First-principles data

We ran GGA-PBEsol on CaPt2In(10-10) [P63/mmc, No. 194] (slab thickness = 11.8 Å) and found that its density of states within about 0.2 eV of the Fermi energy is 0.397 states/eV per atom. When Hf2CuSi4(001) [Cmcm, No. 63] (slab thickness = 9.1 Å) is calculated with r²SCAN, the density of states within about 0.2 eV of the Fermi energy is 0.414 states/eV per atom. We ran r2SCAN+D3(BJ)-ATM on a Ga_Nb center in wolframite InNbO4 (substitution level 1/4) and found that its substitutional energy is 7.95 eV. When Zr5GaSn2 [I4/mcm] is calculated with SevenNet-l3i5 (machine-learned potential), the V/N is 21.8 Å³/atom. When MnAg3S4 [I-42m, No. 121] is calculated with GGA-PBEsol, the E_f is -0.19 eV per atom. We ran r2SCAN+SOC on Ba4Zn2In(10-11) [R-3m, No. 166] (slab thickness = 9.8 Å) and found that its calculated electronic band gap is 0.00 eV. When a neutral Ba_i center in Ba3VO5 [I4/mcm, No. 140] (36-atom supercell) is calculated with r²SCAN, the total magnetization of the cell is 6 Bohr magnetons and the max. atomic spin moment m_s is 1.331 Bohr magnetons. When the (001) surface of Sc2BiO [P4/nmm] (8.3 Å film) is calculated with HSE, the work function Φ is 3.04 eV.